First-principles data

formula; system; method; remark; result
cleavage of the Si–O bond by aqueous HF₂⁻ in the Si(OH)F₂-OSiH₃ cluster model of SiO₂; 1 further explicit water, etchant at 1 mol/L, associative path; r2SCAN-D4/SMD//B3LYP-D4; "this method missed its lab check; the change with temperature is unreliable; with so few waters the separated reactants lie too high, so the etchant seems too reactive"; log10 of the Eyring rate per bond in s⁻¹ (80 °C, 1 mol/L of etchant) 7.6
In-Sb bond oxidation in an aqueous medium with Br₂ as the oxidizing agent (InSb represented by an InCl₂(H₂O)-SbH₂ cluster); extra explicit H2O: 3, etchant: 1 mol/L, mechanism: one-step oxidation; r2SCAN-D4/SMD//B3LYP-D4; "this method missed its lab check; the change with temperature is unreliable; rough, as its top isn't a saddle; B3LYP-D4 and ωB97M-V disagree, so the saddle may be misplaced; the metal has fewer neighbors than in many solids, so may react far more easily than its film; the metal may hold too few waters; ωB97M-V's barriers on metals are below measured ones"; log10 of the Eyring rate per bond in s⁻¹ (80 °C, 1 mol/L of etchant) 10.0
aqueous cleavage of the Si-O bond of Si(OSiH3)2(CH3)-OSiH3 (a cluster model of a low-k organosilicate) by HO2⁻ (keeping its O-O bond); 3 additional explicit water molecules, 1 M etchant, associative mechanism; LC-ωPBE-D3(BJ)/SMD//B3LYP-D4; "this method missed its lab check; the change with temperature is unreliable"; log10 of the Eyring rate per bond in s⁻¹ (80 °C, 1 mol/L of etchant) 1.8
the aqueous cleavage of the Si-N bond of Si(NH2)2-NH in the ring Si(NH2)2NH(SiH2NH)3 (a cluster model of silicon nitride) by HF; 3 further explicit waters, etchant at 1 mol/L, associative path; PBE0-D3(BJ)/SMD//B3LYP-D4; "this method missed its lab check; the change with temperature is unreliable; probably overstates the barrier, as another protonated group would leave first; ωB97M-V's Si-N barriers are far below those from measured etch rates"; log10 of the Eyring rate per bond in s⁻¹ (80 °C, 1 mol/L of etchant) 4.6
oxidation of the Ge–Si bond in Ge(OSiH₃)₃-SiH₃ (a cluster model of native-oxide-covered SiGe) by aqueous peracetic acid; 1 M etchant, +3 explicit H2O, multi-step oxidation; LC-ωPBE-D3(BJ)/SMD//B3LYP-D4; "this method missed its lab check; the change with temperature is unreliable; ωB97M-V's barriers for Ge and SiGe are far above those from measured etch rates"; log10 of the Eyring rate per bond in s⁻¹ (80 °C, 1 mol/L of etchant) -2.0
cleavage of the Ge–Si bond by aqueous HF₂⁻ in the GeH(SiH₃)₂-SiH₃ cluster model of SiGe; direct mechanism with no adduct intermediate, 3 additional explicit waters, etchant concentration 1 mol/L; LC-ωPBE-D3(BJ)/SMD//B3LYP-D4; "this method missed its lab check; the change with temperature is unreliable; ωB97M-V's barriers for Ge and SiGe are far above those from measured etch rates"; log10 of the Eyring rate per bond in s⁻¹ (80 °C, 1 mol/L of etchant) -15.5
the aqueous cleavage of the Si-O bond of Si(OH)3-OSiF3 (a cluster model of SiO2) by OH⁻; 3 further explicit waters, etchant at 1 mol/L, associative path; PBE0-D3(BJ)/SMD//B3LYP-D4; "this method missed its lab check; the change with temperature is unreliable"; log10 of the Eyring rate per bond in s⁻¹ (80 °C, 1 mol/L of etchant) 4.3
aqueous cleavage of the Si-Si bond of Si(OSiH3)2(SiH3)-SiH3 (a cluster model of silicon under its native oxide) by HF; 3 additional explicit water molecules, 1 M etchant, associative mechanism; PBE0-D3(BJ)/SMD//B3LYP-D4; "this method missed its lab check; the change with temperature is unreliable"; log10 of the Eyring rate per bond in s⁻¹ (80 °C, 1 mol/L of etchant) -1.1
aqueous-phase Si–H scission by HF₂⁻ in the Si(SiH₃)F₂-H cluster model of Si; 3 additional explicit water molecules, 1 M etchant, associative mechanism; r2SCAN-D4/SMD//B3LYP-D4; "this method missed its lab check; the change with temperature is unreliable"; log10 of the Eyring rate per bond in s⁻¹ (80 °C, 1 mol/L of etchant) 8.2
aqueous cleavage of the Ge-Si bond of Ge(OSiH3)(SiH3)2-SiH3 (a cluster model of SiGe under its native oxide) by water; 3 additional explicit water molecules, pure water, direct pathway without an adduct; ωB97M-V/C-PCM//B3LYP-D4; "this method missed its lab check; the change with temperature is unreliable; ωB97M-V's barriers for Ge and SiGe are far above those from measured etch rates"; "log10 of the Eyring rate per bond in s⁻¹ (80 °C, in pure water) -13.9; log10 of the Eyring rate per bond in s⁻¹ (160 °C, in pure water) -10.4"
Ge-Ge cleavage by HF₂⁻(aq) in SiGe modeled as the GeH(GeH₃)(SiH₃)-GeH₃ cluster; direct mechanism with no adduct intermediate, 3 additional explicit waters, etchant concentration 1 mol/L; ωB97M-V/C-PCM//B3LYP-D4; "this method missed its lab check; the change with temperature is unreliable; ωB97M-V's barriers for Ge and SiGe are far above those from measured etch rates"; log10 of the Eyring rate per bond in s⁻¹ (80 °C, 1 mol/L of etchant) -11.8
aqueous SiF₃-OSiF₃ + F⁻ reaction (Si–O cleavage, SiO₂ cluster model); 3 additional explicit water molecules, 1 M etchant, associative mechanism; LC-ωPBE-D3(BJ)/SMD//B3LYP-D4; "this method missed its lab check; the change with temperature is unreliable"; log10 of the Eyring rate per bond in s⁻¹ (80 °C, 1 mol/L of etchant) 6.3
hydrolytic cleavage of the silicon–nitrogen bond of the SiBN model compound Si(NH₂)₃-NHBH₂ by H₃O⁺ in aqueous acid; 3 additional explicit water molecules, 1 M etchant, associative mechanism; DLPNO-CCSD(T)/CBS//B3LYP-D4 plus ωB97M-V/SMD solvation; "this method missed its lab check; the change with temperature is unreliable; probably overstates the barrier, as another protonated group would leave first; ωB97M-V's Si-N barriers are far below those from measured etch rates"; "log10 of the Eyring rate per bond in s⁻¹ (80 °C, 1 mol/L of etchant) -6.4; log10 of the Eyring rate per bond in s⁻¹ (160 °C, 1 mol/L of etchant) -2.9"
the aqueous cleavage of the Si-O bond of Si(OSiH3)2F-OSiH3 (a cluster model of SiO2) by H2SO4; 3 further explicit waters, etchant at 1 mol/L, its parts already together, associative path; ωB97M-V/C-PCM//B3LYP-D4; "this method missed its lab check; the change with temperature is unreliable"; "log10 of the Eyring rate per bond in s⁻¹ (80 °C, 1 mol/L of preassociated etchant) -0.4; log10 of the Eyring rate per bond in s⁻¹ (160 °C, 1 mol/L of preassociated etchant) 0.1"
aqueous cleavage of the Si-O bond of Si(CH2Cl)(OH)2-OSiH3 (a cluster model of a low-k film or a silane's monolayer) by HF2⁻; 3 additional explicit water molecules, 1 M etchant, associative mechanism; PBE0-D3(BJ)/SMD//B3LYP-D4; "this method missed its lab check; the change with temperature is unreliable"; log10 of the Eyring rate per bond in s⁻¹ (80 °C, 1 mol/L of etchant) 2.4
the aqueous cleavage of the Sn-O bond of Sn(OH)3-OIn(OH)2(H2O) (a cluster model of an oxide of In, Ga, Zn or Sn, such as IGZO or ITO) by water; 3 further explicit waters, in pure water, hydrolysis; PBE0-D3(BJ)/SMD//B3LYP-D4; "this method missed its lab check; the change with temperature is unreliable; the metal has fewer neighbors than in many solids, so may react far more easily than its film; the metal may hold too few waters; ωB97M-V's barriers on metals are below measured ones; forms with a further bridge, which can be much lower, were left out"; "log10 of the Eyring rate per bond in s⁻¹ (80 °C, in pure water) 6.0; log10 of the Eyring rate per bond in s⁻¹ (160 °C, in pure water) 7.2"